Calculated properties

formula, symmetry, functional, calculated Eg [eV]
C₈H₁₁NO₇, P-1, HSE06, 2.70
C₆H₁₆BrN, P2₁, HSE06, 6.49